DFT results

Formula  Case  Method  Remark  Bader atomic charge q(Mo) in the electronic ground state [e]  Atoms-in-molecules (AIM) charge on Mo with the core vacancy present and its charge counted [e]  max–min spread in initial-state Mo 3d5/2 chemical shifts among like atoms [eV]
clean Mo(110) surface  surface Mo atom (bonded to H and 10 Mo; level with the adsorbate-free surface's top heavy atom; one of 2 alike) beside the adsorbed product of the step Et* → CH2=CH2* + H* (earlier: Et is adsorbed alone), surface concentration Γ = 0.89 nm⁻²  r²SCAN on r²SCAN+rVV10 geometries  the product may have lower forms  0.11  -0.33  0.08